According to ωB97M-V//PBE0-D3(BJ), the gas-phase reaction Ca(dmap)2 + H2O → Ca(OH)(dmap) + Hdmap (dmap: 1-dimethylamino-2-propoxo) (remark: not checked against measurements; the saddle lies below the separated products; the reactants first form a complex; the barrier from the reactants' complex may be much higher) has a Gibbs free energy of activation at 500 K and 1 bar (one step, relative to separated reactants) of -15 kJ/mol and a Gibbs free energy of activation at 700 K and 1 bar (one step, relative to separated reactants) of 18 kJ/mol.